FrCdI₃ (001) surface [C2/m], 12.2 Å slab
functional: PET-MAD-S 1.6 (machine-learned potential)
surface formation energy: 0.07 J/m²

K4ZnSb2 [R-3m], Cu substituting for Zn, 1 in 4
functional: HSE
remark: doubtful: differences from other cells or methods may come from unequal k-meshes, smearings or other settings
calculated largest Eg near the Fermi energy: 0.850 eV

NbWMo4 [Cmm2], (100) surface, 9.5 Å film
functional: HSE
calculated E_gap: 0.00 eV

niobium tetrafluoride [I4/mmm]
functional: SevenNet-l3i5 (machine-learned potential)
remark: doubtful: it includes the strain energy of another functional's geometry
E_form: -2.86 eV/atom

LaAu2Ag2 [I4/mmm], (100) surface, 8.0 Å film
functional: r²SCAN+SOC
remark: doubtful: it includes the strain energy of another functional's geometry
surface formation energy: 1.10 J/m²

La₃MnGaS₇ [P6₃], Se_{S} center (site 1 of 3), substitution level 1/14
functional: HSE12s
remark: not the ground state
calculated largest Eg near the Fermi energy: 2.933 eV
calculated highest occupied to lowest unoccupied eigenvalue gap: 2.933 eV
total spin magnetic moment of the cell: 10 Bohr magnetons
highest spin moment of any atom: 4.587 Bohr magnetons

AlB2-type molybdenum diboride, Pd_{Mo} center, 12.5% Pd-doped
functional: HSE12
near-Fermi-level density of states (DOS, window half-width ≈ 0.4 eV): 0.302 states/eV per atom

Ta₂TiC₃ [Pmmm], neutral Ti_{Ta} center (site 2 of 3), 48-atom host supercell
functional: GGA-PBEsol
near-Fermi-level density of states (DOS, window half-width ≈ 0.4 eV): 0.304 states/eV per atom

Ti₆WAl₅ (010) surface [Cmmm], 6.2 Å slab
functional: GGA-PBEsol
work function φ: 4.41 eV

Hf₅In [P4/mmm]
functional: r²SCAN
mean atomic volume: 22.3 Å^3/atom

Hg₃Zn₂S₅ [Cm]
functional: GGA-PBEsol
remark: doubtful: the gap is so narrow that the bands may be inverted
average electron effective mass: 0.04 m_e

BaSr2Zn [P4mm], neutral Ba-on-Sr antisite (12-fold site), 32-atom cell
functional: HISS
near-Fermi-level density of states (DOS, window half-width ≈ 0.4 eV): 0.880 states/eV per atom

CsCo3O6 [C2/m], (100) surface, 9.4 Å film
functional: HSE
net spin moment: 0.20 Bohr magnetons per atom

Mn₂FeGaC [P4/mmm]
functional: EV93
near-Fermi-level density of states (DOS, window half-width ≈ 0.4 eV): 0.819 states/eV per atom
spin polarization around the Fermi energy: -23.89 %
highest spin moment of any atom: 2.953 Bohr magnetons

Nb₅Se₄ [I4/m], Cl_{Se} center, substitution level 1/12
functional: SG4
energy of substitution: 1.40 eV

NiCd₃ [Pm3̄m]
functional: BLYP
near-Fermi-level density of states (DOS, window half-width ≈ 0.2 eV): 0.424 states/eV per atom
Fermi velocity averaged over the Fermi surface: 8.550 10⁵ m/s